{"formula": "amorphous Ga-Zn-O with Ga:Zn = 5:1", "case": "Ga atom (bonded to 4 O; 3.36 Å from the defect) at an O vacancy with one H 2.4 Å away (charge -1; as H on metal; the missing O was bonded to 3 Ga; the metals nearest to the vacant site are Ga at 1.5 Å, Ga at 1.7 Å, Ga at 2.1 Å, Ga at 3.1 Å and Zn at 3.4 Å)", "xc": "r²SCAN", "remark": "such values missed their lab check; a learned potential made the glass; metals trap two of the electrons", "quadrupole coupling C_Q of ⁷¹Ga [MHz]": 7.4, "field-gradient asymmetry η": 0.09}
{"formula": "amorphous In-Ga oxide (In:Ga = 1:2)", "case": "Ga atom (bonded to 5 O; 2.72 Å from the defect) at interstitial H (charge +1; as a hydroxyl; nearest metals In at 2.5 Å, In at 2.5 Å, In at 2.7 Å, Ga at 2.7 Å and Ga at 2.7 Å)", "xc": "r²SCAN", "remark": "such values missed their lab check; a learned potential made the glass", "quadrupole coupling C_Q of ⁷¹Ga [MHz]": -15.8, "field-gradient asymmetry η": 0.54}
{"formula": "amorphous InGaZnO_x (In/Ga/Zn molar ratio 1/4/1)", "case": "Ga atom (bonded to 4 O; 3.74 Å from the defect) at an O vacancy (charge +2; the missing O was bonded to 3 Ga; nearest metals Ga at 1.6 Å, Ga at 2.3 Å, Ga at 3.0 Å, Ga at 3.2 Å and Ga at 3.3 Å)", "xc": "HSE06 on r2SCAN geometries", "remark": "such values missed their lab check; a learned potential made the glass; includes a lasting rearrangement of the glass", "quadrupole coupling C_Q of ⁷¹Ga [MHz]": 21.2}
{"formula": "amorphous In-Ga oxide (In:Ga = 1:5)", "case": "Ga atom (bonded to 5 O; to 4 O without the defect; 2.37 Å from the defect) at interstitial H (charge -1; as a hydroxyl; nearest metals Ga at 2.4 Å, Ga at 2.7 Å, In at 2.7 Å, Ga at 2.8 Å and In at 3.2 Å)", "xc": "LAK on r2SCAN geometries", "remark": "such values missed their lab check; a learned potential made the glass; it may ionize in a larger cell; metals trap two of the electrons, and in HSE06 such forms are almost never as stable as charge +1; the sign means little, as η is near 1", "quadrupole coupling C_Q of ⁷¹Ga [MHz]": 16.9}
{"formula": "Ga2O3 in the amorphous phase", "case": "Ga atom (bonded to 5 O; 3.73 Å from the defect) at interstitial H (charge +1; as a hydroxyl; nearest metals Ga at 2.4 Å, Ga at 2.5 Å, Ga at 2.7 Å, Ga at 3.0 Å and Ga at 3.5 Å)", "xc": "r²SCAN", "remark": "such values missed their lab check; a learned potential made the glass; includes a lasting rearrangement of the glass", "quadrupole coupling C_Q of ⁷¹Ga [MHz]": -25.7, "field-gradient asymmetry η": 0.51}
{"formula": "amorphous Ga-Zn-O with Ga:Zn = 2:1", "case": "Ga atom (with a share of the trapped electrons; neighbours O at 1.90, 1.90, 2.23 and 2.30 Å; nearest metal Ga at 2.62 Å; 1.48 Å from the defect) at an O vacancy (charge 0; the missing O was bonded to 2 Ga and 1 Zn; nearest metals Ga at 1.5 Å, Ga at 1.5 Å, Zn at 2.3 Å, Ga at 2.9 Å and Ga at 3.3 Å)", "xc": "HSE06 on r2SCAN geometries", "remark": "such values missed their lab check; a learned potential made the glass; the sign means little, as η is near 1", "quadrupole coupling C_Q of ⁷¹Ga [MHz]": 26.4, "field-gradient asymmetry η": 0.87}
{"formula": "amorphous InGaZnO_x (In/Ga/Zn molar ratio 3/2/1)", "case": "Ga atom (bonded to 4 O; 3.55 Å from the defect) at interstitial H (charge -1; as a hydroxyl; nearest metals In at 2.4 Å, Zn at 2.4 Å, In at 2.5 Å, Ga at 2.6 Å and In at 3.1 Å)", "xc": "LAK on r2SCAN geometries", "remark": "such values missed their lab check; a learned potential made the glass; metals trap two of the electrons, and in HSE06 such forms are almost never as stable as charge +1", "quadrupole coupling C_Q of ⁷¹Ga [MHz]": 21.3}
{"formula": "amorphous In-Ga-Zn oxide (In:Ga:Zn = 2:3:1)", "case": "Ga atom (bonded to 5 O; 3.81 Å from the defect) at interstitial H (charge -1; as a hydroxyl; nearest metals In at 2.6 Å, Ga at 2.8 Å, In at 2.9 Å, Ga at 3.0 Å and In at 3.1 Å)", "xc": "r²SCAN", "remark": "such values missed their lab check; a learned potential made the glass; metals trap two of the electrons, and in HSE06 such forms are almost never as stable as charge +1; includes a lasting rearrangement of the glass", "quadrupole coupling C_Q of ⁷¹Ga [MHz]": 9.6, "field-gradient asymmetry η": 0.61}
{"formula": "amorphous Ga-Zn-O with Ga:Zn = 1:1", "case": "Ga atom (bonded to 4 O; 3.73 Å from the defect) at an O vacancy holding two H (charge +2; as one H on metal and a hydroxyl; the missing O was bonded to 2 Ga and 1 Zn; nearest metals Ga at 1.8 Å, Zn at 2.2 Å, Ga at 2.9 Å, Zn at 3.1 Å and Ga at 3.2 Å)", "xc": "r²SCAN", "remark": "such values missed their lab check; a learned potential made the glass", "quadrupole coupling C_Q of ⁷¹Ga [MHz]": -5.5, "field-gradient asymmetry η": 0.29}